Simulation summary

At the DFT-PBEsol level, Nb8Ni3Ru (C2/m, monoclinic) (-3% (001) biaxial strain, out-of-plane dimension fixed) (remark: without LO-TO splitting) shows a highest zone-center phonon frequency of 289 cm-1.